formula	symmetry	system	theory	remark	result
SiO2 etching in water (cluster Si(OH)F2-OSi(OH)3, Si-O bond broken by 2 HF)	-	reactants plus 3 explicit H2O, preformed etchant complex conc. 1 M, associative mechanism	r2SCAN-D4/SMD//B3LYP-D4	this method missed its lab check	relative free energy ΔG of the adduct INT3 at 25 °C with the separated reactants as reference -6.8 kJ/mol; ΔG(INT4) vs. separated reactants (adduct, 25 °C) -17.1 kJ/mol; Gibbs energy change from the separated reactants to the fifth transition state (Si–O bond rupture) at 25 °C 0.7 kJ/mol; Gibbs energy ΔG of the post-reactive complex relative to the reactants at infinite separation (25 °C) -12.7 kJ/mol
decomposition of surface-bound Si2H6 to surface-bound SiH3SiH2 and H on Mo(110) with 7.1 coadsorbed F atoms per nm²	-	cell cross-section 1.12 nm^2	harmonic transition-state theory on optB88-vdW//rev-vdW-DF2	the same calculation in rev-vdW-DF2 missed its lab check on clean surfaces' barriers; the layer rearranges into a higher form than its reference, and a lower one may exist; an adsorbate has partly split	log10 of the reverse rate constant in s⁻¹ at 300 °C, per site at unit coverages 11.2
polar orthorhombic (Pca21) HfO2 with La on 6.25% of the cation sites and Ta on 6.25% of the cation sites	-	(001) film, -2% biaxial strain, Hf28La2Ta2O64 SQS cell, homogeneous polarization switching via Pbcm with O crossing the cation planes	HSE06 on r2SCAN+rVV10 geometries	not checked against measurements	ferroelectric switching barrier 155.5 meV per formula unit
Al(N(CH3)2)2 adsorbed on Al-terminated θ-CuAl2(001) precovered with 13.7 O per nm²	-	cell cross-section 1.46 nm^2	optB88-vdW//rev-vdW-DF2	the same calculation in rev-vdW-DF2 missed its lab check on clean surfaces; the surface itself rearranges; the layer rearranges into a lower form than its reference; may include a further rebuilding of the surface	formation energy w.r.t. Al(s) + CH4(g) + NH3(g) + H2(g) 0.09 eV; weakening of adsorption relative to the clean surface (positive if weaker) -1.03 eV
Ti	P63/mmc	free-standing 2.9 nm thick (10-11) film, 26 atomic layers, both faces Ti-terminated and cut 0.37 Å above the next layer, 300 K, current along [1-210]	r²SCAN	not checked against measurements; magnetic here, unlike the bulk, perhaps spuriously; functionals differ widely on its moments	ballistic conductance per unit width at E − E_F = -0.2 eV 21.3 G₀/nm; ballistic conductance per unit width at E − E_F = -0.1 eV 20.1 G₀/nm; ballistic conductance per unit width at E − E_F = +0.1 eV 22.0 G₀/nm; ballistic conductance per unit width at E − E_F = +0.2 eV 25.9 G₀/nm
clean α-Al2O3(0001)	-	surface O atom (bonded to 3 Al, and to Ti of the adsorbate; 0.1 Å below the adsorbate-free surface's top heavy atom; one of 3 alike) beside intact adsorbed Ti(OMe)4, adsorption density 0.73 nm⁻²	PBEsol ΔSCF on r2SCAN+rVV10 geometries	its lab check passed, but had no case like this	BE(O 1s) relative to E_vac of the surface prior to adsorption (single-line experimental calibration) 535.95 eV; ΔE_B(O 1s) relative to the substrate line 0.49 eV
zinc-blende GaAs	F-43m	Se on As's site next to a vacancy of As, net spin 1 μB at charge +1 and 0 μB at charge 0	HSE	one charge is never the lowest (negative U); one vibration describes it poorly; from an extrapolated curve; such barriers missed their lab check, and real ones can be far lower	hole capture barrier from Marcus theory (initial charge state 0) 0.00 eV
CoSi2(001)/Pca2_1-Hf0.5Zr0.5O2(001)/CoSi2(001) junction in short circuit with Si termination of both electrodes	-	8 cation planes thick, ordered alloy, fluorite-type CoSi2 strained to fit the film, abrupt single-domain model, polarization counted from cubic fluorite, with 1/2 O removed and 1/2 N added for each outermost cation at its top interface, polarized away from the top interface, at the interface that the polarization points toward	r2SCAN+rVV10	not checked against measurements; the electrode is strained by up to 5.1%	distance between the film's outermost cation plane and the first electrode plane 2.31 Å; intralayer buckling of the electrode's 1st layer 0.07 Å; net Bader charge on the half of the electrode adjacent to the interface 1.57 e/nm²; average Bader charge of the film's outermost O atoms -1.49 e; maximum vertical offset Δz of the film's O from its outermost cations (positive toward the electrode) 0.61 Å
pristine rutile GeO2(110) after substitution of 2 F for each of 3.7 O/nm²	-	1.07 nm^2 surface supercell	r2SCAN+rVV10	sensitive to the slab's thickness	highest occupied energy level in the top half of the slab with respect to vacuum -9.17 eV; LUMO level of the upper half of the slab relative to vacuum -6.20 eV
α-quartz SiO2(0001) with 9.7 geminal silanols per nm²	-	ordered monolayer of the aminosilane C10H12F5NSi (O-H* + R-SiMe2(NMe2) → O-SiMe2R* + HNMe2, R = pentafluorophenyl), 1.95 molecules per nm², 2 per cell	rev-vdW-DF2	not checked against measurements	grafting energy per molecule from the vapour onto the ungrafted surface (favourable when negative) -0.78 eV; areal reaction energy ΔE/A (uncoated surface and gas as reference, ΔE < 0 favorable) -1.5 eV/nm²
TiN	Fm-3m	ordered alloy with V on 1 of 8 Ti sites, neutral Ti7VN8 cell of symmetry Fm-3m	r²SCAN	good to about 1 Å³	volume change per V atom relative to the pure host -0.7 Å^3
amorphous indium-gallium oxide (1:5 In:Ga)	-	O atom (bonded to 3 Ga at 1.86 to 1.97 Å), non-defective cell, melt-quench realization 8	LAK on r2SCAN geometries	such values missed their lab check; a learned potential made the glass	oxygen-17 quadrupolar coupling C_Q 5.23 MHz
bare m-HfO2(001) surface	-	C atom (bonded to 3 F and C; C-F 1.31 to 1.43 Å, C-C 1.54 Å) of intact adsorbed hexafluoroacetylacetone (enol), adsorption density 0.95 nm⁻²	r2SCAN ΔSCF on r2SCAN+rVV10 geometries	its lab check passed, but had no case like this; the surface is metastable, as it has a lower form; at best metastable, as a reacted form is lower; a bond of the surface opens; less sure, as electrons probably drifted into a level that the hole pulls down	BE(C 1s) relative to E_vac of the surface prior to adsorption (single-line experimental calibration) 298.17 eV
gas-phase HfH2F2···BH3 adduct formed prior to ligand exchange to HfH3F and BH2F	-	singlet state	ωB97X-D3(BJ)	-	B–F distance (bond formed in the reaction) 3.56 Å; MBO of the B–F bond that forms in the reaction 0.00
Ni(acac)2 adsorbed on Al-terminated NiAl(100)	-	acac: acetylacetonate	detailed balance with unit sticking on optB88-vdW//rev-vdW-DF2	the same calculation in rev-vdW-DF2 missed its lab check on binding energies	log10(k_des/s⁻¹) at 200 °C -52.5; log10(k_des/s⁻¹) at 300 °C -39.6; log10(k_des/s⁻¹) at 400 °C -30.5
Rh	Fm-3m	free-standing 2.96 nm thick (110) film, 22-atomic-layer-thick film	RPBE on rescaled r2SCAN geometries	functionals differ widely on its moments	density of states at the Fermi level 1.53 states/(eV atom)
vacant Al site close to the coherent, pseudomorphic Al0.5Ga0.5N/GaN(0001) interface	-	1.6 Å deep on the Al0.5Ga0.5N side of interface 1 with Ga-polar (0001) GaN, 4 N neighbours	HSE	one site in one model; a metastable level; the defect moves or rebonds away from this site; this method missed its lab check; includes rebonding	defect transition level above the valence band of GaN for charge +3 → +2, without lattice relaxation after the transition 2.06 eV; structural relaxation energy after vertical charging, q = +3 to q = +2 1.03 eV; defect transition level above the valence band of GaN for charge +2 → +3, without lattice relaxation after the transition -0.12 eV; structural relaxation energy after vertical charging, q = +2 to q = +3 1.15 eV; ΔQ (+3/+2) 4.1 amu^½ Å
baddeleyite (ZrO2)	-	pair made of substitutional Al on the Zr site and substitutional Sc on the Zr site, charge state -1, total spin 1/2, approximate point group C1	HSE	this charge is never the stable one	spin population summed over all Al atoms -0.01 electrons; spin population summed over all O atoms 1.03 electrons; spin population summed over all Sc atoms -0.01 electrons; spin population summed over all Zr atoms -0.01 electrons
the aqueous cleavage of the Si-O bond of Si(CH=CH2)(CH3)2-OSiH3 (a cluster model of a silylated oxide or low-k film) by OH⁻	-	3 further explicit waters, etchant at 1 mol/L, associative path	ωB97M-V/C-PCM//B3LYP-D4	this method missed its lab check	Gibbs free energy barrier at 25 °C (largest rise from the reactants or any preceding minimum) 63.8 kJ/mol; common logarithm of the transition-state theory (TST) rate per bond per second in 1 molar etchant at 25 °C 1.6
O_i in the interfacial region of HfO2 on Si(001)	-	0.9 Å deep on the Si side of interface 2, lower Si(001)/HfO2, 2 Si bonds at q = 0, 2 Si bonds at q = -2	HSE	one site in one model; one charge is only metastable; its rebonding leaves an atom further out short of a bond; the defect moves or rebonds away from this site; this method missed its lab check	defect level (-1/-2) above E_V of silicon -0.45 eV; trap level depth E_c − E_t for the -1/-2 transition, relative to E_c of silicon 1.57 eV; E(-1/-2) − E_V, with E_V of amorphous HfO2 2.41 eV; trap level (-1/-2) below E_C of a-HfO2 3.14 eV
clean NiSi(010) surface (indexed in Pnma with b as the shortest axis)	-	F atom (in F4Ta; bonded to Ta; one of 3 alike) of reacted TaF5 (split into F4Ta (on Si) and F (on Si)), adsorption density 0.89 nm⁻²	r2SCAN+rVV10	the thin slab distorts; the surface is metastable, as it has a lower form; other products may be lower	bond length d(F-Ta) 1.90 Å; vertical offset Δz from the highest non-H atom of the pre-adsorption surface 2.2 Å
MgO	-	substitutional Pt on the Mg site, N↑ − N↓ equivalent to 2 μB at q = 0 and 1 μB at q = -1	r²SCAN	this method missed its lab check	transition level ε(0/-1) measured from the VBM 4.14 eV; transition level ε(0/-1) measured down from the CBM 1.55 eV
polar orthorhombic (Pca21) ZrO2 with Y on 9.38% of the cation sites and V on 9.38% of the cation sites	-	fully relaxed, one Zr26Y3V3O64 SQS, uniform shift-across (SA) switching path through Pbcm, O passing through the cation planes	r2SCAN+rVV10	not checked against measurements; the polar phase is strongly distorted	ferroelectric switching barrier 98.4 meV per formula unit; E_reversed − E_initial (dopants fixed in place) 10.3 meV per formula unit; P_s along c (ΔP/2) 81.9 μC cm⁻²
4H-SiC	P63mc	Be on C's site, 4H polytype, charge -1, spin 1/2, on the quasi-cubic site of C, about Cs symmetry, nucleus: C with 4 Si at 1.88 to 1.92 Å, 3.08 Å from the atom with the most spin, mean of 2 alike	DD-PBE0 on HSE06 geometries	-	¹³C Fermi contact term a 25.2 MHz; anisotropic ¹³C HFC A_aniso (A∥ = A_iso + 2A_aniso) 8.53 MHz; site spin magnetisation (Voronoi-cell integration) 0.080 electrons